Calculated properties

When Li₄Zn₂SiGeO₈ [No. 6] is calculated with r2SCAN, the average electron effective mass is 0.43 m_0.